First-principles data

| crystal | symmetry | system | theory | mean atomic volume [A^3/atom] |
|---|---|---|---|---|
| Zn2SiS4 | I-42d | - | SevenNet-0 (machine-learned potential) | 20.7 |
| Ge3Si3C2 | Pmm2, no. 25 | -3.6% uniaxial strain along [001] | GFN1-xTB (tight binding) | 16.9 |